DFT results

transition-state theory on r2SCAN+rVV10 (no better than guessing on published processes) run on a-MoO3 vs. a-SiO2 substrate pair (the former modeling Mo native oxide with 4.1 OH/nm², the latter with 4.1 OH/nm²), initial uptake of tetraisopropoxohafnium with no inhibitor, precursor at 10 Pa (remark: this method missed its lab check on sticking probabilities; first steps on ideal surfaces, not a film's selectivity; one patch of a glass that a learned potential made; the slab has a lower form; this approach missed its lab check on selectivity; uptake on oxidised Mo may be too high) finished: decades of uptake selectivity, oxidised Mo over SiO2, at 150 °C = 0.0, decades of uptake selectivity, oxidised Mo over SiO2, at 250 °C = 0.0, decades of uptake selectivity, oxidised Mo over SiO2, at 350 °C = 0.0